crystal	case	method	remark	log10 of the uptake rate on Pt(111) over that on SiO2 (150 °C)	log10 of the uptake rate on Pt(111) over that on SiO2 (250 °C)	log10 of the uptake rate on Pt(111) over that on SiO2 (350 °C)
bare Pt(111) vs. a-SiO2 (4.1 OH/nm²)	initial uptake of bis(2,4-dimethylpentadienyl)ruthenium with no inhibitor, under 10 Pa of precursor	transition-state theory on rev-vdW-DF2//r2SCAN+rVV10 (no better than guessing on published processes)	this method missed its lab check on sticking probabilities; first steps on ideal surfaces, not a film's selectivity; one patch of a glass that a learned potential made; the slab has a lower form; this approach missed its lab check on selectivity; uptake on Pt(111) may be too high; uptake on SiO2 is rough	9.5	8.4	7.9